Computed values

r2SCAN+D4 run on Fr3SbTe3 (Pnma) finished: ρ = 5.28 g cm⁻³, E_compound − E_competing phases = 27 meV/atom